Computed values

We ran r²SCAN on a Be–vacancy defect pair (Be_Al–V_As) in aluminium arsenide (AlAs) (charge +2, atom: Al with 3 As at 2.39 Å, 3.0 Å from the defect) and found that its Al Bader charge q (ground state) is 1.89 e and its change in Al Bader charge relative to the perfect crystal is -0.10 e. When polar orthorhombic Hf₀.₅Zr₀.₅O₂ (space group 29) with cation-site Lu at 6.25% and compensating O vacancies on 1.56% of the O sublattice ((001) thin film, in-plane biaxial strain 0%, one Hf₁₅Zr₁₅Lu₂O₆₃ quasirandom supercell, homogeneous ferroelectric switching along the Pbcm path in which O²⁻ penetrates the cation planes) is calculated with LDA (remark: the same calculation in r2SCAN+rVV10 missed its lab check; real films switch at far lower fields), the E_c,int from the path's maximum slope, forward direction is 18.5 MV/cm and the E_c (intrinsic, max. path slope, backward) is 17.2 MV/cm. We ran transition-state theory with Eckart tunneling on PBE0-D3(BJ)//ωB97X-D3(BJ) on the gas-phase ligand exchange Cu(iPr-amd) + SiCl4 → CuCl + SiCl3N(C(CH3)(NCH(CH3)2))(CH(CH3)2) (iPr-amd: N,N'-diisopropylacetamidinate) (remark: not checked against measurements; overstated, as the saddle lies below the reactants; the pair may be trapped as a complex) and found that its base-10 logarithm of the limiting high-pressure rate constant k_∞ in cm³ molecule⁻¹ s⁻¹ at 100 °C is -16.0, its base-10 logarithm of the limiting high-pressure rate constant k_∞ in cm³ molecule⁻¹ s⁻¹ at 200 °C is -16.0, its base-10 logarithm of the limiting high-pressure rate constant k_∞ in cm³ molecule⁻¹ s⁻¹ at 300 °C is -16.0 and its base-10 logarithm of the limiting high-pressure rate constant k_∞ in cm³ molecule⁻¹ s⁻¹ at 400 °C is -15.9. When *CH₂NH → *CHNH + *H on Ni₂Al₃(101̄1) (Al-terminated) is calculated with harmonic transition-state theory on optB88-vdW//rev-vdW-DF2 (remark: the same calculation in rev-vdW-DF2 missed its lab check on barriers), the lg(k_fwd/s⁻¹) at 200 °C is 6.4, the lg(k_fwd/s⁻¹) at 300 °C is 7.7, the lg(k_fwd/s⁻¹) at 400 °C is 8.5, the common logarithm of the rate constant of the back reaction in s⁻¹ per site, at 300 °C and unit coverages is 5.2 and the log10 γ at 300 °C, γ = reaction probability per gas-surface collision is 0.0. We ran CCSD(T)//ωB97X-D3(BJ) on the abstraction SiH₃N(CH₃)₂(g) + Br(g) → SiH₂N(CH₃)₂(g) + HBr(g) and found that its enthalpy change of the reaction at 298 K is 7.9 kJ/mol. When cleavage on the (210) plane of CoSi2 (Fm-3m) (fluorite-type structure, cut between atomic planes 0.59 Å apart, with Co outermost on one side and Si on the other) is calculated with PBEsol on rescaled r2SCAN geometries (remark: not checked against measurements; may be of another magnetic state), the relaxed W_sep (1×1 cell, total for the two surfaces) is 4.34 J m⁻², the unrelaxed work of separation (both surfaces combined) is 4.80 J m⁻² and the rigid-block cohesive strength estimated at the separation of maximum traction in r2SCAN is 30.5 GPa. When Br on P's site in zinc-blende BP (F-43m) is calculated with DD-RSH-CAM, the ZPL position for electron capture by a center of charge +2 is 1.03 eV. When RuOF₄ + HCOOH → RuO(HCOO)F₃ + HF (gas-phase protonolysis) is calculated with transition-state theory with Eckart tunneling on ωB97M-V//ωB97X-D3(BJ) (ωB97X-V for some structures) (remark: this method missed its lab check on rates; overstated, as the saddle lies below the reactants), the log10 of the ratio of reaction rate to collision rate at 100 °C in the high-pressure limit is -2.6, the log10 of the ratio of reaction rate to collision rate at 200 °C in the high-pressure limit is -3.1, the log10 of the ratio of reaction rate to collision rate at 300 °C in the high-pressure limit is -3.4 and the log10 of the ratio of reaction rate to collision rate at 400 °C in the high-pressure limit is -3.6. When Si–Si bond rupture in aqueous medium with OH⁻ as the etching species (silicon represented by the cluster Si(SiH₃)F₂–SiH₃) (A-type (associative) path, +1 explicit H2O, 1 M etchant) is calculated with DLPNO-CCSD(T)/CBS//B3LYP-D4 plus ωB97M-V/SMD solvation (remark: this method missed its lab check; with so few waters the separated reactants lie too high, so the etchant seems too reactive), the relative Gibbs energy of the pre-reactive complex (25 °C, separated reactants as zero) is 29.5 kJ/mol, the free energy ΔG of the reaction intermediate referenced to infinitely separated reactants (adduct, 25 °C) is -78.6 kJ/mol, the ΔG(TS2) vs. separated reactants (Si-Si breaks, H transfer, 25 °C) is -42.0 kJ/mol and the ΔG(separated reactants → product complex) at 25 °C is -188.2 kJ/mol. When a F–vacancy defect pair (F_O–V_O) in hafnon (hafnium(IV) silicate) (charge -2, spin 1/2, about Cs symmetry, nucleus: Hf with 6 O at 2.09 to 2.33 Å and 1 F at 2.23 Å, 3.4 Å from the atom with the most spin) is calculated with r2SCAN on HSE06 geometries, the ∫(ρ↑ − ρ↓) dV over the atom's Voronoi cell is 0.025 electrons. We ran r2SCAN+rVV10//rev-vdW-DF2 on Mo(C6H6) adsorbed on Si-terminated Mo3Si(110) precovered with 17.7 Si per nm² (1.35 nm² cell) (remark: the same calculation in rev-vdW-DF2 missed its lab check on clean surfaces; the search may have missed a lower arrangement of the layer) and found that its formation energy E_f with respect to solid molybdenum and gaseous CH₄ and H₂ is 5.85 eV and its change in adsorption energy relative to the clean surface (positive = weaker binding) is -0.15 eV. When the removal of one surface atom as GeCl4(g) on HCl adsorbed on clean Ge(100)-p(2×2) with tilted dimers, 6.3 molecules nm⁻² (surface unit cell of 1.28 nm²) is calculated with rev-vdW-DF2//r2SCAN+rVV10 (remark: not checked against measurements; a rebuilt layer, which a real surface needn't reach; an upper bound), the lowest removal energy found among the sites, with any ligands supplied by the surface is 3.28 eV.